DFT results

| formula | symmetry | functional | volume-normalised absorption cross-section of a small spherical particle in water over 400–700 nm [μm²/μm³] | volume-normalised absorption cross-section of a small spherical particle in water over 700–1350 nm [μm²/μm³] |
|---|---|---|---|---|
| Ga2Ag7Ba2 | No. 12 | DFT-r2SCAN | 28 | 4.6 |
| RbPtPb2 | Cmcm | DFT-r2SCAN | 17 | 7.6 |
| V3Cr2Au | P4/mmm | DFT-r2SCAN | 8.9 | 4.0 |
| HI2 | No. 12 | r2SCAN+rVV10 | 11 | 1.8 |
| Ni4Ca2As3P | No. 115 | DFT-r2SCAN | 26 | 6.5 |
| Ni2PdSe4 | P-1 | DFT-r2SCAN | 25 | 5.3 |
| Ga2RhMg3Y3 | No. 189 | DFT-r2SCAN | 22 | 6.6 |
| AgTe2S4 | No. 12 | r2SCAN+rVV10 | 8.1 | 1.9 |
| GaIrRhTa | No. 119 | DFT-r2SCAN | 7.6 | 3.3 |
| Hf2CP | No. 194 | DFT-r2SCAN | 12 | 8.4 |
| In5Pd2Sc4 | No. 10 | DFT-r2SCAN | 18 | 4.8 |
| PdAgCs2F6 | No. 225 | DFT-r2SCAN | 21 | 8.0 |
| Li2Mg3Pt2Ga | P-4m2 | DFT-r2SCAN | 39 | 2.4 |
| W10Si3B3 | No. 42 | DFT-r2SCAN | 17 | 3.1 |
| TiCoRhGe | F-43m | DFT-r2SCAN | 6.0 | 2.2 |
| ZnCoZr6 | No. 139 | DFT-r2SCAN | 14 | 4.5 |
| Sn2ZnLa2 | No. 12 | DFT-r2SCAN | 13 | 4.5 |
| Mo3B2 | No. 71 | DFT-r2SCAN | 11 | 4.0 |
| Co2La2Br | No. 187 | DFT-r2SCAN | 15 | 6.6 |
| PbPd2Sr2 | No. 15 | DFT-r2SCAN | 27 | 6.5 |
| SnGaRh2Sr | No. 129 | DFT-r2SCAN | 22 | 5.8 |
| Mn4VTa3 | No. 123 | DFT-r2SCAN | 8.9 | 3.7 |
| Nb4AlC2As | P-6m2 | DFT-r2SCAN | 11 | 5.4 |
| CuPdLaSb2 | No. 129 | DFT-r2SCAN | 17 | 6.0 |
| In4RuLa | No. 51 | DFT-r2SCAN | 13 | 3.8 |
| RhSe | No. 160 | DFT-r2SCAN | 15 | 5.7 |
| Sn4Pd15Y | No. 123 | DFT-r2SCAN | 14 | 3.0 |
| In2ZnNi2 | No. 164 | DFT-r2SCAN | 15 | 8.2 |
| PtVHf2N | No. 123 | DFT-r2SCAN | 13 | 4.8 |
| Sn3InNi4Sr2 | No. 115 | DFT-r2SCAN | 29 | 6.4 |
| PtPd2Mg | No. 225 | DFT-r2SCAN | 16 | 6.0 |
| CdCu4Er | No. 216 | DFT-r2SCAN | 18 | 4.8 |